Calculated properties

crystal	space group	theory	result
orthorhombic BaYCuS3	#63	HSE	computed minimum direct band gap 2.41 eV; D_calc 4.61 g cm⁻³; energy relative to competing phases -58 meV/atom
hexagonal MgPdAg	#194	r²SCAN	ΔE_f -0.40 eV/atom